With MACE-MPA-0 (machine-learned potential), we obtain for the (100) surface of Nb2Se (C2/m) (13.9 Å film) a surface energy of 0.97 J/m2.
With HSE06 hybrid DFT, we obtain for the (100) surface of InGa4Al (C2/m) (6.8 Å film) (remark: doubtful: it includes the strain energy of another functional's geometry) a surface energy of 0.41 J/m2.
Calculations on TiCu3O4(010) surface (#8) (7.3 Å thick layer) with HSE06 hybrid DFT (remark: doubtful: it includes the strain energy of another functional's geometry) yield a surface energy of 0.48 J/m2.
With r2SCAN meta-GGA, we obtain for Rh2Pd7(10-10) surface (#162) (16.3 Å thick layer) a surface energy of 2.00 J/m2.
With DFT (PBEsol), we obtain for AgInBi(001) surface (#71) (11.7 Å thick layer) a surface energy of 0.77 J/m2.
With PET-OMAD-S (machine-learned potential), we obtain for AgCuAu2Sn2(010) surface (#67) (19.9 Å thick layer) a surface energy of 0.69 J/m2.
With r2SCAN meta-GGA, we obtain for TeSe5(100) surface (#5) (5.3 Å thick layer) (remark: doubtful: it includes the strain energy of another functional's geometry) a surface energy of 0.21 J/m2.
With PET-OMat-S (machine-learned potential), we obtain for KCuS(001) surface (#62) (6.2 Å thick layer) a surface energy of 0.19 J/m2.